Computed values

## migration of iridium in the plane of the coincidence interface between Rh(111) and the Ti-terminated (111) face of TiN, 16:13 supercell match, relative rotation 13.9°, with the strain (-0.4% and -0.4%) applied to TiN
RPBE results
remark: the same calculation in r2SCAN missed its lab check; an idealized interface; metastable, as the host can rebuild around the defect
E_m of the Ir–vacancy complex on Rh sites, ∥ [-101]: 1.85 eV
E_m of the Ir–vacancy complex on Rh sites, ∥ [1-21]: 1.85 eV